Simulation summary

(010)-oriented Pd3Cu2In surface (#65), 18.5 Å film
functional: r2SCAN meta-GGA
vacuum work function: 4.51 eV

Ti2MnTe6 (#12), 2D form, 1 layer
functional: TM
vacuum work function: 4.78 eV